With MACE-MPA-0 (machine-learned potential), we obtain for TaWN2 (Imm2) an E_form of -0.67 eV atom⁻¹.

Calculations on Mg4SSe2Te (C222, No. 21) (C222 order) with r²SCAN yield a hole effective mass (harmonic mean over directions) of 1.321 m_0 and an E − E(P-4m2 ordering) of -3.272 meV/atom.

Calculations on NbO6Pb2Y (C2/m, No. 12) with PET-OMat-S (machine-learned potential) yield a volume of 14.8 Å³/atom.

With r²SCAN, we obtain for MgSe4Zn3 (P-43m, No. 215) an elastic constant C44 of 35.41 GPa, a VRH Poisson's ratio of 0.315, a longitudinal sound velocity vl (polycrystalline) of 4.486 km/s, an isotropic aggregate VS of 2.331 km/s and a Debye temperature from elastic constants of 270.8 K.